Simulation summary

Formula, Space group, Case, Method, Remark, Result
WCu5, R32, -, HSE, without LO-TO splitting, maximum zone-center phonon frequency (no LO-TO splitting) 225 1/cm
AgPCO, P21/m, -, DFT-LDA, -, bulk modulus B_0 15 GPa
CaSc3N, Pm-3m, -, HSE, -, enthalpy of formation -0.43 eV per atom
Au2Cu3, I4/mmm, -, AM05, doubtful: it includes the strain energy of another functional's geometry, enthalpy of formation -0.03 eV per atom
MgPb2SnSe4, C2/m, at 2 GPa, GGA-PBEsol, -, lowest Γ-point phonon frequency excluding acoustic modes (imaginary reported as negative) 50.84 1/cm
palmierite-type Ba3Nb2O8, -, "under biaxial strain of -3% in the (10-10) plane, other dimensions fixed", HSE06+BSE, -, binding energy E_b of the lowest-energy direct exciton 1.203 eV; energy of the lowest optically active exciton 5.294 eV; refractive index at λ = 589 nm from the Bethe–Salpeter equation 2.016
MgV2O6, C2/m, "-2.4% biaxial strain in the (010) plane, other dimensions held", rev-vdW-DF2, -, calculated energy band gap 2.69 eV
YLuAl2O6, R-3, -, r²SCAN, -, directionally averaged hole effective mass (harmonic mean) 1.318 m₀
LaIr2Al2, I4/mmm, -, r²SCAN, -, volumetric mass density 10.04 g/cm3; ⟨d_NN⟩ 2.630 angstrom; unit-cell parameter a 4.332 angstrom; c lattice constant 10.17 angstrom; Al-site bond length averaged over the 5 nearest neighbours 2.519 angstrom
Ga3AlPAs3, Pmm2, -, PET-MAD-S 1.6 (machine-learned potential), -, enthalpy of formation -0.51 eV per atom
Ga2AlP2As, P-3m1, -, r²SCAN, -, bulk modulus B_0 95 GPa
Ti6InSi, P-6m2, -, DFT-LDA, -, enthalpy of formation -0.34 eV per atom
TiW3N4, P-6m2, -, GGA-PBEsol, -, enthalpy of formation -0.75 eV per atom
SrAgBi, P63mc, -, GGA-PBEsol, -, lowest Γ-point phonon frequency excluding acoustic modes (imaginary reported as negative) 49.35 1/cm
ScInSe2O6F2, Pm, -, SevenNet-0 (machine-learned potential), -, enthalpy of formation -1.87 eV per atom
Mg6S3OSe2, P1, -, HSE, -, enthalpy of formation -1.64 eV per atom